When gaseous W(OB(OSiH3)2)Cl4 is calculated with ωB97M-V//ωB97X-D3(BJ), the ground-state multiplicity is 2. We ran ωB97M-V//ωB97X-D3(BJ) on gaseous ReCl5⁻ (anion of: rhenium pentachloride) and found that its ground-state multiplicity is 4. When gaseous V(O)H (name: hydridooxovanadium) is calculated with ωB97M-V//ωB97X-D3(BJ), the ground-state multiplicity is 3. We ran ωB97M-V//PBE0-D3(BJ) on gaseous CrF4 and found that its spin multiplicity of the ground state is 3. When gaseous AsO(OH)2⁺ (cation of: dihydroxooxoarsenic) is calculated with ωB97M-V//ωB97X-D3(BJ), the ground-state multiplicity is 1. We ran ωB97M-V//ωB97X-D3(BJ) on gaseous Ti(OMe)⁻ (anion of: methoxotitanium) and found that its ground-state multiplicity is 3. We ran ωB97M-V//ωB97X-D3(BJ) on gaseous V(O)Me2⁺ (cation of: dimethyloxovanadium) and found that its ground-state multiplicity is 1. We ran ωB97M-V//ωB97X-D3(BJ) on gaseous MgF⁻ (anion of: magnesium monofluoride) and found that its ground-state multiplicity is 1.